Calculated properties

Task: estimate the r2SCAN result for NiSi (space group Pnma, No. 62) (MnP-type cell with c > a > b, [100] shear loading on (010), otherwise stress-free).
Answer: d$_{min}$(Ni–Si) at peak stress (neighbor pairs of the unstrained lattice) 2.25 Å, length of the longest original Ni–Si bond at the stress maximum 2.72 Å, d$_{min}$(Si–Si) at peak stress (neighbor pairs of the unstrained lattice) 2.53 Å, length of the longest original Si–Si bond at the stress maximum 2.79 Å, d$_{min}$(Ni–Ni) at peak stress (neighbor pairs of the unstrained lattice) 2.62 Å and length of the longest original Ni–Ni bond at the stress maximum 2.73 Å